{"formula": "trigonal Li₃HoSb₂", "sg": "P-3m1, no. 164", "case": "Sn substitutional on Sb (Sn_Sb), in the growth that favours it most", "xc": "r2SCAN with HSE06 band edges", "remark": "further charges may be stable", "midgap formation energy [eV]": 0.06}